Computed values

MS-B86bl run on Ta2Nb4CN5 (C2/m, No. 12), (100)-oriented surface, film thickness 16.9 Å finished: work function φ = 3.42 eV
HSE run on Ga2Se2S3 (Cm, No. 8) finished: atomic volume = 23.7 Å3/atom